Calculated properties

r2SCAN+rVV10 predicts that an orthorhombic (Pca2_1) Hf<sub>0.5</sub>Zr<sub>0.5</sub>O<sub>2</sub>(111) ferroelectric capacitor with Ru(0001) electrodes at zero bias (6 cation planes thick, ordered alloy, hcp Ru strained to fit the film, abrupt single-domain model, polarization counted from cubic fluorite, with 1/2 O removed and 1/2 F added for each outermost cation at its top interface, polarized toward the top interface, at the interface that the polarization points toward) (remark: not checked against measurements) has an interfacial O–Ru contact density (O in the film, Ru in the electrode) of 4.4 per nm², a minimum O(film)–Ru(electrode) interatomic distance d<sub>min</sub> of 2.03 Å, an average length of interfacial contacts between O atoms of the film and Ru atoms of the electrode of 2.07 Å, an interfacial Hf–Ru contact density (Hf in the film, Ru in the electrode) of 15.5 per nm², a minimum Hf(film)–Ru(electrode) interatomic distance d<sub>min</sub> of 2.86 Å and an average length of interfacial contacts between Hf atoms of the film and Ru atoms of the electrode of 3.28 Å.
r2SCAN+rVV10 predicts that a shorted capacitor of tetragonal (P4mm) BaTiO3 (001) between RuO2-ended SrRuO3(001) electrodes (17 cation planes thick, ending in BaO, cubic perovskite SrRuO3 strained to fit the film, abrupt single-domain model, with Ca in place of all the outermost cations at its top interface, polarized away from the top interface, at the interface that the polarization points away from) (remark: not checked against measurements) has an interfacial O–Ru contact density (O in the film, Ru in the electrode) of 6.4 per nm², a minimum O(film)–Ru(electrode) interatomic distance d<sub>min</sub> of 1.90 Å, an average length of interfacial contacts between O atoms of the film and Ru atoms of the electrode of 1.90 Å, an interfacial Ca–O contact density (Ca in the film, O in the electrode) of 25.4 per nm², a minimum Ca(film)–O(electrode) interatomic distance d<sub>min</sub> of 2.83 Å and an average length of interfacial contacts between Ca atoms of the film and O atoms of the electrode of 2.83 Å.